Calculated properties

crystal	space group	system	method	mean density of states in a window of roughly ±0.2 eV centred on E_F [states/eV per atom]
tetragonal Nb5Mo4Ru	P4/mmm	(110)-oriented surface, t_film = 9.0 Å	r²SCAN	0.790
tetragonal Cu2SiSe4	I-42m	-	r²SCAN	0.802
tetragonal Sc3NiZn2	P4/mmm	(110)-oriented surface, t_film = 9.1 Å	LDA	0.914
Sc2Rh4Pt2B	I4/mmm	(101) surface, 13.8 Å film	HSE06	0.646